Calculated properties

We ran the study of doping limits (r2SCAN+rVV10, against HSE06's band edges) on BaAs2S4 [P2_1/c] and found that its upper limit of the Fermi level under n-type doping, measured down from the CBM is 1.13 eV, its Fermi-level limit for hole doping, measured upward from the top of the valence band is 0.49 eV and its doping limit (lesser of n-type and p-type) is 0.49 eV.